Relaxed structures from a DFT study of MoO2Br2 adsorbed on Mo/Si-terminated tetragonal MoSi2(110)

They can include metastable forms and reference structures, such as a clean host or a free molecule. Learned potentials proposed many of the starting structures, and made any amorphous part.

A slab (Br2Mo29O2Si56), relaxed in rev-vdW-DF2 with the first 42 atoms held:
89
Lattice="12.0174 0 0 -6.0044 10.4182 0 0 0 22.5" pbc="T T F"
Si 10.746 0.245 6
Mo 8.155 0.744 6
Si 5.564 1.243 6
Si 3.021 1.733 6
Mo 0.43 2.232 6
Si 9.857 2.732 6
Si 7.314 3.222 6
Mo 4.723 3.721 6
Si 2.132 4.22 6
Si -0.411 4.71 6
Mo -3.002 5.209 6
Si 6.424 5.708 6
Si 3.881 6.198 6
Mo 1.29 6.697 6
Si -1.301 7.197 6
Si -3.844 7.686 6
Mo 5.583 8.186 6
Si 2.992 8.685 6
Si 0.449 9.175 6
Mo -2.142 9.674 6
Si -4.733 10.173 6
Mo 0 0 8.274
Si 9.426 0.499 8.274
Si 6.884 0.989 8.274
Mo 4.293 1.488 8.274
Si 1.702 1.988 8.274
Si -0.841 2.477 8.274
Mo 8.585 2.977 8.274
Si 5.994 3.476 8.274
Si 3.451 3.966 8.274
Mo 0.86 4.465 8.274
Si -1.731 4.964 8.274
Si 7.744 5.454 8.274
Mo 5.153 5.953 8.274
Si 2.562 6.452 8.274
Si 0.019 6.942 8.274
Mo -2.572 7.441 8.274
Si 6.854 7.941 8.274
Si 4.312 8.431 8.274
Mo 1.721 8.93 8.274
Si -0.871 9.429 8.274
Si -3.413 9.919 8.274
Mo 8.165 0.748 10.506
Mo 4.723 3.719 10.515
Mo -3.003 5.214 10.521
Mo 1.285 6.71 10.514
Mo 5.57 8.191 10.522
Mo -2.125 9.68 10.538
Si -4.771 10.193 10.498
Si 10.738 0.244 10.598
Si 5.567 1.249 10.551
Si 3.009 1.747 10.617
Mo 0.433 2.22 10.563
Si 9.869 2.732 10.566
Si 7.312 3.227 10.56
Si 2.127 4.229 10.569
Si -0.411 4.718 10.567
Si 6.417 5.7 10.563
Si 3.869 6.197 10.557
Si -1.289 7.2 10.582
Si -3.852 7.655 10.56
Si 2.985 8.684 10.563
Si 0.449 9.188 10.566
Si -3.572 9.733 12.525
Mo 8.589 2.97 12.697
Mo 0.856 4.49 12.721
Mo 5.125 5.938 12.703
Mo 1.7 8.961 12.714
Si 9.402 0.506 12.827
Si 6.923 1.007 12.753
Mo 4.3 1.521 12.775
Si 5.988 3.481 12.82
Si 3.455 3.966 12.81
Si -1.757 4.931 12.82
Si 7.755 5.426 12.818
Si 2.535 6.471 12.821
Si 0.038 6.944 12.837
Mo -2.594 7.417 12.765
Si 6.77 7.838 12.827
Si 4.302 8.412 12.821
Mo 6.037 10.348 12.809
Si -0.818 2.499 12.865
Si 1.724 2.109 13.038
Si -0.845 9.345 13.013
O 4.619 0.059 14.244
Mo 2.653 0.524 14.839
Br -3.107 8.236 15.35
Br 0.169 0.068 15.473
O 3.055 1.785 15.913

A slab (Br2Mo29O2Si56), relaxed in rev-vdW-DF2 with the first 42 atoms held:
89
Lattice="12.0174 0 0 -6.0044 10.4182 0 0 0 22.5" pbc="T T F"
Si 10.746 0.245 6
Mo 8.155 0.744 6
Si 5.564 1.243 6
Si 3.021 1.733 6
Mo 0.43 2.232 6
Si 9.857 2.732 6
Si 7.314 3.222 6
Mo 4.723 3.721 6
Si 2.132 4.22 6
Si -0.411 4.71 6
Mo -3.002 5.209 6
Si 6.424 5.708 6
Si 3.881 6.198 6
Mo 1.29 6.697 6
Si -1.301 7.197 6
Si -3.844 7.686 6
Mo 5.583 8.186 6
Si 2.992 8.685 6
Si 0.449 9.175 6
Mo -2.142 9.674 6
Si -4.733 10.173 6
Mo 0 0 8.274
Si 9.426 0.499 8.274
Si 6.884 0.989 8.274
Mo 4.293 1.488 8.274
Si 1.702 1.988 8.274
Si -0.841 2.477 8.274
Mo 8.585 2.977 8.274
Si 5.994 3.476 8.274
Si 3.451 3.966 8.274
Mo 0.86 4.465 8.274
Si -1.731 4.964 8.274
Si 7.744 5.454 8.274
Mo 5.153 5.953 8.274
Si 2.562 6.452 8.274
Si 0.019 6.942 8.274
Mo -2.572 7.441 8.274
Si 6.854 7.941 8.274
Si 4.312 8.431 8.274
Mo 1.721 8.93 8.274
Si -0.871 9.429 8.274
Si -3.413 9.919 8.274
Si 10.773 0.249 10.515
Mo 4.72 3.721 10.502
Mo 9.011 5.206 10.527
Mo 1.292 6.694 10.509
Mo 5.593 8.198 10.52
Mo -2.139 9.681 10.524
Mo 8.146 0.755 10.553
Si 5.566 1.254 10.556
Si 3.02 1.733 10.574
Mo 0.422 2.216 10.553
Si 9.846 2.738 10.626
Si 7.31 3.227 10.574
Si 2.137 4.221 10.557
Si -0.41 4.716 10.552
Si 6.438 5.71 10.567
Si 3.884 6.189 10.554
Si -1.298 7.201 10.558
Si -3.841 7.69 10.562
Si 2.988 8.646 10.558
Si 0.435 9.169 10.577
Si -4.724 10.171 10.592
Si 9.49 0.233 12.592
Mo 4.323 1.512 12.707
Mo 0.866 4.464 12.699
Mo 5.165 5.948 12.695
Mo -2.567 7.452 12.706
Mo 1.726 8.853 12.741
Si 1.72 2.006 12.845
Si 5.961 3.508 12.775
Si 3.472 3.98 12.819
Si -1.714 5.034 12.806
Si 2.558 6.415 12.812
Si 0.034 6.914 12.807
Si 6.854 7.936 12.825
Si 4.356 8.322 12.832
Si -3.369 9.918 12.835
Mo 5.979 10.404 12.819
Si 6.797 0.855 12.925
Si -0.77 2.56 12.858
Mo 8.622 3.07 12.889
Si 7.775 5.497 12.862
Si -0.889 9.41 12.858
O 7.671 1.643 14.163
Mo 9.735 1.366 14.686
O 9.392 3.14 14.889
Br 2.513 9.436 15.373
Br -0.101 0.277 15.516

A slab (Br2Mo29O2Si56), relaxed in rev-vdW-DF2 with the first 42 atoms held:
89
Lattice="12.0174 0 0 -6.0044 10.4182 0 0 0 22.5" pbc="T T F"
Si 10.746 0.245 6
Mo 8.155 0.744 6
Si 5.564 1.243 6
Si 3.021 1.733 6
Mo 0.43 2.232 6
Si 9.857 2.732 6
Si 7.314 3.222 6
Mo 4.723 3.721 6
Si 2.132 4.22 6
Si -0.411 4.71 6
Mo -3.002 5.209 6
Si 6.424 5.708 6
Si 3.881 6.198 6
Mo 1.29 6.697 6
Si -1.301 7.197 6
Si -3.844 7.686 6
Mo 5.583 8.186 6
Si 2.992 8.685 6
Si 0.449 9.175 6
Mo -2.142 9.674 6
Si -4.733 10.173 6
Mo 0 0 8.274
Si 9.426 0.499 8.274
Si 6.884 0.989 8.274
Mo 4.293 1.488 8.274
Si 1.702 1.988 8.274
Si -0.841 2.477 8.274
Mo 8.585 2.977 8.274
Si 5.994 3.476 8.274
Si 3.451 3.966 8.274
Mo 0.86 4.465 8.274
Si -1.731 4.964 8.274
Si 7.744 5.454 8.274
Mo 5.153 5.953 8.274
Si 2.562 6.452 8.274
Si 0.019 6.942 8.274
Mo -2.572 7.441 8.274
Si 6.854 7.941 8.274
Si 4.312 8.431 8.274
Mo 1.721 8.93 8.274
Si -0.871 9.429 8.274
Si -3.413 9.919 8.274
Mo 8.153 0.734 10.527
Mo 0.428 2.224 10.524
Mo 4.719 3.707 10.529
Mo -2.999 5.223 10.528
Mo 1.292 6.706 10.524
Mo 5.584 8.196 10.527
Si 0.476 9.17 10.522
Mo -2.142 9.674 10.544
Si -4.76 10.178 10.522
Si 10.727 0.251 10.58
Si 5.567 1.261 10.574
Si 3.025 1.752 10.572
Si 9.857 2.729 10.569
Si 7.311 3.225 10.565
Si 2.136 4.228 10.566
Si -0.415 4.702 10.566
Si 6.426 5.705 10.565
Si 3.881 6.201 10.569
Si -1.304 7.178 10.571
Si -3.846 7.669 10.575
Si 3.011 8.678 10.58
Mo 8.581 2.973 12.705
Mo 0.86 4.464 12.706
Mo 5.156 5.957 12.705
Mo 1.67 8.935 12.734
Si -0.81 9.416 12.681
Si -3.475 9.932 12.678
Mo -5.954 10.412 12.735
Si 6.946 1.022 12.802
Si 1.663 2.043 12.794
Si 5.963 3.51 12.838
Si 3.478 3.994 12.843
Si -1.759 4.935 12.843
Si 7.775 5.42 12.84
Si 0.057 6.887 12.794
Si 6.791 7.908 12.802
Si 9.41 0.491 12.874
Mo 4.286 1.463 12.923
Si -0.831 2.464 12.858
Si 2.551 6.465 12.858
Mo -2.567 7.468 12.924
Si 4.327 8.439 12.875
Mo -2.141 9.674 14.767
O 4.219 1.123 14.899
O -2.524 7.812 14.899
Br 0.408 9.166 15.331
Br -4.699 10.181 15.324

A slab (Br2Mo29O2Si56), relaxed in rev-vdW-DF2 with the first 42 atoms held:
89
Lattice="12.0174 0 0 -6.0044 10.4182 0 0 0 22.5" pbc="T T F"
Si 10.746 0.245 6
Mo 8.155 0.744 6
Si 5.564 1.243 6
Si 3.021 1.733 6
Mo 0.43 2.232 6
Si 9.857 2.732 6
Si 7.314 3.222 6
Mo 4.723 3.721 6
Si 2.132 4.22 6
Si -0.411 4.71 6
Mo -3.002 5.209 6
Si 6.424 5.708 6
Si 3.881 6.198 6
Mo 1.29 6.697 6
Si -1.301 7.197 6
Si -3.844 7.686 6
Mo 5.583 8.186 6
Si 2.992 8.685 6
Si 0.449 9.175 6
Mo -2.142 9.674 6
Si -4.733 10.173 6
Mo 0 0 8.274
Si 9.426 0.499 8.274
Si 6.884 0.989 8.274
Mo 4.293 1.488 8.274
Si 1.702 1.988 8.274
Si -0.841 2.477 8.274
Mo 8.585 2.977 8.274
Si 5.994 3.476 8.274
Si 3.451 3.966 8.274
Mo 0.86 4.465 8.274
Si -1.731 4.964 8.274
Si 7.744 5.454 8.274
Mo 5.153 5.953 8.274
Si 2.562 6.452 8.274
Si 0.019 6.942 8.274
Mo -2.572 7.441 8.274
Si 6.854 7.941 8.274
Si 4.312 8.431 8.274
Mo 1.721 8.93 8.274
Si -0.871 9.429 8.274
Si -3.413 9.919 8.274
Si 10.765 0.243 10.542
Mo 8.162 0.748 10.546
Mo 0.436 2.225 10.511
Mo 4.721 3.722 10.515
Mo 9.011 5.192 10.522
Mo 1.291 6.706 10.519
Mo 5.593 8.193 10.52
Mo -2.143 9.674 10.517
Si 5.562 1.243 10.579
Si 3.01 1.739 10.552
Si 9.854 2.735 10.574
Si 7.309 3.205 10.588
Si 2.133 4.224 10.56
Si -0.417 4.714 10.561
Si 6.43 5.706 10.565
Si 3.88 6.2 10.563
Si -1.297 7.198 10.558
Si -3.845 7.682 10.564
Si 2.985 8.68 10.582
Si 0.45 9.189 10.597
Si -4.713 10.168 10.57
Mo 11.993 0.014 12.747
Si 9.468 0.445 12.719
Mo 4.241 1.508 12.697
Mo 0.861 4.477 12.701
Mo 5.159 5.956 12.709
Mo -2.574 7.424 12.703
Si 1.683 1.998 12.835
Si -0.761 2.51 12.777
Si 5.95 3.487 12.787
Si 3.46 3.986 12.83
Si -1.774 4.979 12.833
Si 7.769 5.459 12.83
Si 2.533 6.446 12.813
Si 0.032 6.906 12.812
Si 6.844 7.952 12.837
Si 4.351 8.379 12.798
Mo 1.726 8.938 12.82
Si -0.943 9.402 12.817
Si -3.41 9.899 12.844
Mo 8.604 2.961 12.875
Si 6.621 0.924 13.152
Mo 8.353 0.929 14.848
O 6.445 1.077 14.888
O 8.747 2.721 14.875
Br 10.995 0.298 15.367
Br 1.97 8.776 15.464

A slab (Br2Mo29O2Si56), relaxed in rev-vdW-DF2 with the first 42 atoms held:
89
Lattice="12.0174 0 0 -6.0044 10.4182 0 0 0 22.5" pbc="T T F"
Si 10.746 0.245 6
Mo 8.155 0.744 6
Si 5.564 1.243 6
Si 3.021 1.733 6
Mo 0.43 2.232 6
Si 9.857 2.732 6
Si 7.314 3.222 6
Mo 4.723 3.721 6
Si 2.132 4.22 6
Si -0.411 4.71 6
Mo -3.002 5.209 6
Si 6.424 5.708 6
Si 3.881 6.198 6
Mo 1.29 6.697 6
Si -1.301 7.197 6
Si -3.844 7.686 6
Mo 5.583 8.186 6
Si 2.992 8.685 6
Si 0.449 9.175 6
Mo -2.142 9.674 6
Si -4.733 10.173 6
Mo 0 0 8.274
Si 9.426 0.499 8.274
Si 6.884 0.989 8.274
Mo 4.293 1.488 8.274
Si 1.702 1.988 8.274
Si -0.841 2.477 8.274
Mo 8.585 2.977 8.274
Si 5.994 3.476 8.274
Si 3.451 3.966 8.274
Mo 0.86 4.465 8.274
Si -1.731 4.964 8.274
Si 7.744 5.454 8.274
Mo 5.153 5.953 8.274
Si 2.562 6.452 8.274
Si 0.019 6.942 8.274
Mo -2.572 7.441 8.274
Si 6.854 7.941 8.274
Si 4.312 8.431 8.274
Mo 1.721 8.93 8.274
Si -0.871 9.429 8.274
Si -3.413 9.919 8.274
Mo 8.161 0.763 10.53
Mo 0.431 2.233 10.516
Mo 4.718 3.731 10.518
Si -0.392 4.708 10.533
Mo 1.288 6.697 10.518
Mo 5.576 8.175 10.524
Mo -2.141 9.663 10.519
Si 10.742 0.241 10.572
Si 5.568 1.238 10.563
Si 3.021 1.729 10.562
Si 9.867 2.723 10.573
Si 7.314 3.218 10.576
Si 2.144 4.214 10.57
Mo -2.998 5.202 10.554
Si 6.402 5.71 10.551
Si 3.86 6.204 10.573
Si -1.29 7.201 10.589
Si -3.838 7.692 10.581
Si 2.993 8.687 10.568
Si 0.447 9.175 10.563
Si -4.731 10.174 10.562
Mo 4.295 1.473 12.704
Mo 0.864 4.455 12.701
Si 7.684 5.511 12.736
Mo 1.721 8.94 12.705
Mo -6.001 10.416 12.71
Si 9.399 0.485 12.849
Si 6.927 0.968 12.844
Si 1.701 1.983 12.835
Si -0.772 2.458 12.814
Si 5.921 3.432 12.784
Si -1.628 4.992 12.753
Mo 5.178 5.933 12.762
Si 2.545 6.461 12.846
Mo -2.587 7.418 12.831
Si 6.816 7.994 12.804
Si 4.325 8.421 12.848
Si -0.884 9.451 12.817
Si -3.388 9.933 12.807
Mo 8.571 3.021 12.897
Si 3.464 3.952 12.852
Si 0.091 6.945 12.857
O 8.451 3.253 14.86
Mo -2.878 5.004 14.861
O -1.195 4.79 15.268
Br 6.17 5.646 15.311
Br -2.832 7.565 15.458
